Formula, Symmetry, Functional, Calculated bandgap [eV]
BaBiO2I, Cmcm, DD-r2SCANH with spin-orbit coupling, 4.5
tetragonal Cu₂ZnTiTe₄, "I4̄2m, #121", HSE06, 1.1